With PET-OMAD-S (machine-learned potential), we obtain for hcp Ba (space group P63/mmc) (started as Cmcm) a Voigt–Reuss–Hill shear modulus of 4.36 GPa, a Young's modulus (Voigt–Reuss–Hill average) of 10.72 GPa, a total energy with respect to the body-centered cubic phase of -0.65 meV per atom, an isotropic Poisson ratio (VRH) of 0.230, an isotropic aggregate VP of 1.783 km/s and a polycrystalline transverse sound velocity of 1.056 km/s. Experiment gives Ba (A2, Im-3m) a Poisson's ratio of 0.28 (298 K). Experiment gives Ba (Im-3m) a transverse speed of sound of 1160 m/s (295 K). Experiment gives Ba (bcc, Im-3m) a shear modulus of 4.9 GPa, a Young's modulus of 12.8 GPa (300 K, annealed) and a longitudinal speed of sound of 2080 m/s, or 2.08 km/s (293 K).